First-principles data

crystal; symmetry; functional; remark; result; lab value
GaInAg₂Te₂Se₂; C2; DFT-HSE06; -; calculated direct band gap 1.12 eV; -
Na4Al4Ge12Si7; I-43m; DFT-HSE06; -; calculated direct band gap 0.98 eV; -
KH; Cmcm; DFT-HSE06; -; calculated direct band gap 4.12 eV; -
PdFeCa₂H₆; C2/m; DFT-HSE06; -; calculated direct band gap 1.88 eV; -
Cd₂BF₄As; I4̄2d; DFT-HSE06; -; "calculated direct band gap 3.13 eV; calculated SOC-corrected band gap 2.94 eV"; -
BaCaTaN3; P21/c; DFT-HSE06; -; calculated direct band gap 3.40 eV; -
TiCaO₃; R3̄c; r2SCANh; -; "calculated direct band gap 3.64 eV; density ρ 4.06 g/cm^3"; "TiCaO3 (Pnma): density = 4.1 g/cm³ (293 K); TiCaO3 (orthorhombic perovskite, Pnma): smallest direct gap = 3.5 eV (Gamma-Gamma, approximate)"
In₃AgSb₂Te₂; P4̄m2; HSEsol; -; "calculated direct band gap 0.44 eV; calculated SOC-corrected band gap 0.21 eV; density ρ 5.91 g/cm^3; formation energy with respect to competing phases 7 meV atom⁻¹"; -
SnSr₄O₆; R3̄c; DFT-HSE06; -; "calculated direct band gap 4.76 eV; calculated SOC-corrected band gap 4.72 eV; density ρ 5.53 g/cm^3; formation energy with respect to competing phases 26 meV atom⁻¹"; -
Be₂AcSmO₅; Cc; DFT-HSE06; 4f levels left out; "calculated direct band gap 5.92 eV; calculated SOC-corrected band gap 5.88 eV"; -
AlCd₃CuTe₅; P1; DFT-HSE06; -; calculated direct band gap 1.70 eV; -
Bi₁₄O₂₆Te₇; Fmm2; DFT-HSE06; -; calculated direct band gap 1.69 eV; -